HSE06 on r2SCAN geometries gives an O atom (bonded to 1 In, 1 Ga and 2 Zn at 1.92 to 2.13 Å) in amorphous InGaZnO₄ quenched at 3 K/ps (defect-free quenched configuration #7) (remark: such values missed their lab check; a learned potential made the glass) a ¹⁷O C_Q of -2.23 MHz.